According to rigid-ion Morse (force field), monoclinic Al₂Sc₂GeO₈ in C2/m, No. 12 (remark: doubtful: the cell and its end members may not have kept one structure) has an energy relative to the composition-weighted average of Al₄GeO₈ and Sc₄GeO₈ in their C2/m forms of 109.8 meV/atom.